Simulation summary

r2SCAN+rVV10 run on polar o-phase (Pca21) Hf0.5Zr0.5O2 (010) film with 6 layers of metal ions and vacuum on both sides, polar axis c, Hf and Zr in alternate planes, 2×1 cell, bare, doped with 1 Si for Hf per 53 Å² cell, dopants in the outermost cation layer (remark: not checked against measurements) finished: dopant-induced mean bond-vector change of cation layer 1 (layers counted from the face near the dopants) = 0.45 Å, dopant-induced mean bond-vector change of cation layer 2 (layers counted from the face near the dopants) = 0.23 Å, dopant-induced mean bond-vector change of cation layer 3 (layers counted from the face near the dopants) = 0.06 Å, dopant-induced mean bond-vector change of cation layer 4 (layers counted from the face near the dopants) = 0.02 Å, dopant-induced mean bond-vector change of cation layer 5 (layers counted from the face near the dopants) = 0.01 Å, dopant-induced mean bond-vector change of cation layer 6 (layers counted from the face near the dopants) = 0.00 Å